Calculated properties

According to rev-vdW-DF2, solid Cu2(C7H12N3)2 (C7H12N3 has SMILES C1CN=C2[N-]CCCN2C1) (molecular crystal, space group P21/c, 2 formula units per primitive cell) (remark: this method missed its lab check on differences between like compounds; melting and decomposition are ignored; this method overstates metal-organics' vapor pressures, on average over tenfold; this functional's sublimation energies depend on the pseudopotentials) has a decimal logarithm of the saturated vapour pressure in Pa at 250 °C of 0.5.

According to r2SCAN+rVV10//rev-vdW-DF2, solid Co(C7H10N2)2(C8H5F3NO)2 (C7H10N2 has SMILES CN(C)c1ccncc1, C8H5F3NO has SMILES [O-]C(=Cc1ccccn1)C(F)(F)F) (molecular crystal, space group P1̄, Z = 1 in the primitive cell) (remark: the same calculation in rev-vdW-DF2 missed its lab check on differences between like compounds; melting and decomposition are ignored; a free molecule has an imaginary mode; a very soft mode may overstate the entropy and pressure) has a decimal logarithm of the saturated vapour pressure in Pa at 25 °C of -20.2, a decimal logarithm of the saturated vapour pressure in Pa at 275 °C of -1.1, a decimal logarithm of the saturated vapour pressure in Pa at 325 °C of 0.8, a decimal logarithm of the saturated vapour pressure in Pa at 375 °C of 2.4 and an equilibrium sublimation temperature at p = 1 Torr of 640 K.